r²SCAN+rVV10 gives LiPaO<sub>3</sub> in Immm, no. 71 a density of 8.01 g/cm³, an energy above competing phases of 97 meV/atom and a cohesive energy of 6.76 eV/atom.

r²SCAN predicts that KCuSe in P63/mmc has a density of 4.18 g/cm³ and a cohesive energy of 3.23 eV/atom.

r²SCAN predicts that LaAl11SiO17N2 in Cmc21 has a density of 4.31 g/cm³ and a cohesive energy of 6.42 eV/atom.

r²SCAN+rVV10 gives NiPdO<sub>4</sub> in P2/m, no. 10 a density of 6.74 g/cm³, an energy above competing phases of 63 meV/atom and a cohesive energy of 4.12 eV/atom.

r²SCAN+rVV10 predicts that Hg<sub>3</sub>In<sub>2</sub>Ga<sub>4</sub>S<sub>12</sub> in I-4, no. 82 has a density of 5.01 g/cm³, an energy above competing phases of 22 meV/atom and a cohesive energy of 3.34 eV/atom.

r²SCAN gives lanarkite-type Pb<sub>2</sub>O(SeO<sub>4</sub>) a density of 7.17 g/cm³, an energy above competing phases of -15 meV/atom and a cohesive energy of 3.91 eV/atom.

BEEF-vdW predicts that SbPO<sub>4</sub> in P2<sub>1</sub>/m, no. 11 has a density of 4.00 g/cm³. In experiments on it, the density is 4.45 g/cm³ (X-ray density).

r²SCAN predicts that Tl<sub>3</sub>AsSe<sub>4</sub> in R3m, no. 160 has a density of 6.96 g/cm³, an energy above competing phases of 15 meV/atom and a cohesive energy of 2.74 eV/atom.

r²SCAN gives NaLuS<sub>2</sub> in R-3m, no. 166 a density of 5.03 g/cm³, an energy above competing phases of -176 meV/atom and a cohesive energy of 4.92 eV/atom.

r²SCAN predicts that NaPtAs in I4<sub>1</sub>md, no. 109 has a density of 7.65 g/cm³, an energy above competing phases of 86 meV/atom, a cohesive energy of 3.74 eV/atom and a states at Fermi level of 0.29 per eV per atom.

r²SCAN predicts that Rb<sub>3</sub>TlNb<sub>4</sub>N<sub>8</sub> in P2<sub>1</sub>2<sub>1</sub>2<sub>1</sub>, no. 19 has a density of 5.14 g/cm³ and a cohesive energy of 5.17 eV/atom.

r²SCAN gives AuZr<sub>3</sub>N<sub>2</sub> in Cmcm, no. 63 a density of 9.38 g/cm³, a cohesive energy of 6.52 eV/atom and a states at Fermi level of 0.437 per eV per atom.

r²SCAN predicts that PrCuGa<sub>3</sub> in I4mm, no. 107 has a density of 7.39 g/cm³, an energy above competing phases of -37 meV/atom and a states at Fermi level of 0.29 per eV per atom.

r²SCAN+D4 predicts that ThCBr in C2/m has a density of 7.54 g/cm³, an energy above competing phases of -82 meV/atom and a states at Fermi level of 0.39 per eV per atom.

r²SCAN predicts that Ti<sub>7</sub>N<sub>8</sub> in Cmmm, no. 65 has a density of 4.96 g/cm³, a cohesive energy of 6.56 eV/atom and a states at Fermi level of 0.34 per eV per atom.

r²SCAN+rVV10 predicts that PbYCuS<sub>3</sub> in Pnma, no. 62 has a density of 5.89 g/cm³, an energy above competing phases of -13 meV/atom and a cohesive energy of 4.78 eV/atom. Experimentally, PbYCuS3 (orthorhombic) has a density of 5.818 g/cm³ (calculated from lattice parameters, X-ray diffraction).

r²SCAN+rVV10 predicts that Ba<sub>2</sub>Sb in P6<sub>3</sub>/mmc, no. 194 has a density of 5.66 g/cm³, an energy above competing phases of 125 meV/atom, a cohesive energy of 3.41 eV/atom and a states at Fermi level of 0.80 per eV per atom. As measured, Ba2Sb (La2Sb type, I4/mmm) has a density of 5.23 g/cm³ (X-ray diffraction).

r²SCAN gives ScMo<sub>6</sub>S<sub>8</sub> in P-1, no. 2 a density of 5.04 g/cm³, an energy above competing phases of -16 meV/atom, a cohesive energy of 5.11 eV/atom and a states at Fermi level of 0.22 per eV per atom.

r²SCAN predicts that RbAlO<sub>2</sub> in I-42d, no. 122 has a density of 3.88 g/cm³, an energy above competing phases of -160 meV/atom and a cohesive energy of 5.29 eV/atom.

r²SCAN gives PrCoGe in P4/nmm, no. 129 (spin-unpolarized) a density of 7.55 g/cm³ and a states at Fermi level of 0.771 per eV per atom.

r²SCAN+rVV10 gives CsCuZrBr6 in P1 a density of 4.49 g/cm³, an energy above competing phases of 17 meV/atom and a cohesive energy of 3.66 eV/atom.

r²SCAN+rVV10 predicts that BiSiI in P3m1, no. 156 has a density of 5.76 g/cm³, an energy above competing phases of 257 meV/atom and a cohesive energy of 2.91 eV/atom.

PBE gives AgCd<sub>4</sub>Te<sub>5</sub> in Imm2, no. 44 a density of 5.62 g/cm³, an energy above competing phases of 39 meV/atom, a cohesive energy of 2.10 eV/atom and a states at Fermi level of 0.40 per eV per atom.

r²SCAN+rVV10 gives Hg2SiO4 in Fddd a density of 8.49 g/cm³, an energy above competing phases of 11 meV/atom and a cohesive energy of 4.08 eV/atom.